When NbLaO4 in P21/c, No. 14 is calculated with HSE06, the total magnetic moment per atom is 0.00 μB per atom. We ran r2SCAN on NbTi4ZrRbSi10As2 in Pmm2, No. 25 and found that its total magnetic moment per atom is 0.00 μB per atom. We ran r2SCAN on Ag13Sb12O37 in R3, No. 146 (remark: the magnetic order is undecided) and found that its total magnetic moment per atom is 0.02 μB per atom. When Ta3HfN6 in P21/m, No. 11 is calculated with r2SCAN, the total magnetic moment per atom is 0.00 μB per atom. When Hg7TiMg8 in Pmm2, No. 25 is calculated with r2SCAN, the total magnetic moment per atom is 0.00 μB per atom. We ran r2SCAN on TiHfBa4Se4S4 in Cmmm, No. 65 and found that its total magnetic moment per atom is 0.00 μB per atom. When IrHoSb in Pnma, No. 62 is calculated with r2SCAN (remark: 4f moments left out), the total magnetic moment per atom is 0.00 μB per atom. We ran r2SCANh on B2O3 in P-6, No. 174 and found that its total magnetic moment per atom is 0.00 μB per atom.